DFT results

The (100) surface plane of BeHgZnS3 (Imm2, orthorhombic) (7.4 Å thick layer) was studied in HSE, where its VBM depth below vacuum equals 6.04 eV.
Re substituting for Si in stishovite (SiO2) (P42/mnm) (1 in 16) was studied in vdW-DF-cx (remark: doubtful: it includes the strain energy of another functional's geometry), where its substitutional energy equals 5.99 eV.
Within PET-OMat-S (machine-learned potential), WTa2Ru5 (Fmm2, orthorhombic) is found to have a formation energy of -0.14 eV per atom.
Within GGA-PBEsol, Fe3Co2Si3 (Cmmm, orthorhombic) (remark: doubtful: the cell and its end members may not have kept one structure) is found to have a Fe5Si3–Co5Si3 mixing energy (Cmmm endmembers as reference) of 36.68 meV/atom.